* NaLiH2 (space group R-3m): r2SCAN volume 11.0 Å³ per atom
* Ca3Mg4Si4 (space group Immm): r²SCAN, for the best-conducting or the mean polarisation photon energy at which transitions between bands give an ε2 of 1 for the best-conducting or the mean polarisation 0.38 eV
* Sr11In4 (space group Pm-3m), no spin: r2SCAN volume 40.3 Å³ per atom
* CsRbI2 (space group R-3m): r²SCAN+rVV10 volume 52.5 Å³ per atom